Simulation summary

When one H2S molecule on free-standing monolayer h-BN with a triangular nine-atom hole (six B and three N) whose 9 rim atoms each carry one H (at the transition state for passing through) is calculated with HSE06-D3(BJ) on r2SCAN+rVV10 geometries, the calculated band gap at Γ for a periodic sheet of 96 atoms is 5.38 eV.